Computed values

beta-YPS, V_O^{0} center (site 2 of 3), 33-atom supercell, elemental reference states
functional: PW91
remark: doubtful: it includes the strain energy of another functional's geometry
E_f: 5.54 eV

GaAl3O6 (R3), neutral O vacancy (site 1 of 2), 40-atom cell, from the pure elements
functional: MACE-MPA-0 (machine-learned potential)
E_f: 6.21 eV

orthorhombic AlGa4P5 (Imm2), Al_P^{0} center (next to 4 Ga), 30-atom supercell, elemental reference states
functional: r2SCAN
remark: doubtful: it includes the strain energy of another functional's geometry
E_f: 3.41 eV

trigonal CoSiTi (P31m), Co_Si^{0} center (next to 6 Co and 3 Ti), 27-atom supercell, elemental reference states
functional: PBE
E_f: 1.85 eV

monoclinic As3GaIn3P (Pm), Ga_As^{0} center (site 3 of 3), 32-atom supercell, elemental reference states
functional: PBE
E_f: 1.78 eV

CsCl-type CaTl (Pm-3m), H_i^{0} center, 32-atom host supercell, Tl-rich regime
functional: r2SCAN
E_f: 0.30 eV

Mg4SnSiO8 (P2/m), neutral Mg vacancy (5-fold site), 28-atom cell, from the pure elements
functional: PBE
E_f: 7.30 eV

tetragonal copper monoxide (P4_2/mmc), V_O^{0} center, 32-atom host supercell, Cu-rich regime
functional: PBE
E_f: 0.72 eV

orthorhombic CdNa2O4Si (C222_1), V_O^{0} center (site 2 of 2), 32-atom supercell, elemental reference states
functional: LAK
remark: doubtful: it includes the strain energy of another functional's geometry
E_f: 4.83 eV

trigonal AgPd2Sn2 (P3m1), Pd_Ag^{0} center, 30-atom supercell, elemental reference states
functional: PBEsol
E_f: -0.38 eV

YHf2Zr (Pmm2), neutral Hf-on-Zr antisite, 32-atom cell, from the pure elements
functional: PET-OMat-S (machine-learned potential)
E_f: 0.02 eV

monoclinic Cl2Li5P (P2/m), V_Li^{0} center (site 3 of 5), 32-atom supercell, elemental reference states
functional: LDA
remark: doubtful: it includes the strain energy of another functional's geometry
E_f: 1.92 eV

HfSSe, neutral Hf vacancy (next to 1 S and 5 Se) in a sheet, 27-atom cell, from the pure elements
functional: r2SCAN
remark: doubtful: it includes the strain energy of another functional's geometry
E_f: 6.81 eV

orthorhombic NTiZr (Pmn2_1), V_Ti^{0} center, 24-atom supercell, elemental reference states
functional: PBE
E_f: 3.58 eV

tetragonal CoNiSi4 (P4/mmm), Ni_Co^{0} center, 24-atom supercell, elemental reference states
functional: PBEsol
E_f: 0.44 eV

monoclinic Pt3S3Se2Te (Cm), Se_S^{0} center (site 2 of 3), 27-atom supercell, elemental reference states
functional: PBE
remark: doubtful: it includes the strain energy of another functional's geometry
E_f: 0.07 eV